Within HSE06 hybrid DFT, LaAs2 (space group P21/c) is found to have an a-axis lattice constant of 4.229 Å, a lattice constant b of 6.960 Å, a c-axis length of 10.69 Å, a ρ of 6.362 g/cm3, a mean nearest-neighbour distance of 2.664 Å and an angle between the a and c axes of the conventional cell of 106.6 degrees. In the lab, LaAs2 (high-temperature LaAs2 type (above 750 C), C2/c) shows a density of 6.389 g/cm³ (B2/b setting, gamma = 135.16 deg, X-ray diffraction).
Within DFT (PBEsol), neutral antisite copper on the zirconium sublattice (site 2 of 2) in ZrCuGa (space group No. 44) (24-atom simulation cell) is found to have an electronic density of states near the Fermi level (within about 0.4 eV) of 0.598 states/eV per atom.